With ωB97M-V/SMD//B3LYP-D4 with no outer waters, we obtain for Ru(NH3)3(OH)(H2O)2²⁺ (aq) (octahedral coordination, spin doublet) an IAO charge on Ru of 1.25 e, an average IAO charge per NH3 ligand of 0.29 e, a net charge of the coordinated OH group in the intrinsic atomic orbital basis of -0.47 e, an IAO charge per coordinated H2O (avg.) of 0.18 e, an IAO partial charge of the most positively charged hydrogen atom of 0.445 e and a spin density condensed to the ruthenium atom of 0.88.
Calculations on [Ru(C3H2O4)(H2O)4]⁺ in aqueous solution (octahedral, doublet, ligand bound by 2 carboxyl O; ligand, in any protonation state: malonate) with ωB97M-V/SMD//B3LYP-D4 with no outer waters yield an IAO charge on Ru of 1.39 e, an intrinsic atomic orbital charge on the malonate ligand of -1.29 e, an IAO charge per coordinated H2O (avg.) of 0.22 e, an IAO partial charge of the most positively charged hydrogen atom of 0.453 e and a spin density condensed to the ruthenium atom of 0.92.
With ωB97M-V/SMD//B3LYP-D4 with no outer waters, we obtain for Ru(NH3)(OH)(H2O)4²⁺ (aq) (octahedral coordination, spin doublet) an IAO charge on Ru of 1.32 e, an intrinsic atomic orbital charge on the ammonia ligand of 0.33 e, an IAO charge per coordinated H2O (avg.) of 0.20 e, a net charge of the coordinated OH group in the intrinsic atomic orbital basis of -0.45 e, an IAO partial charge of the most positively charged hydrogen atom of 0.445 e and a spin density condensed to the ruthenium atom of 0.85.